SrLaZn2Si2, (11-20)-oriented film, ca. 8 Å thick, in the ordered crystal's own setting, outermost La sites occupied by Gd; HSE06; computed energy band gap: 0.0 eV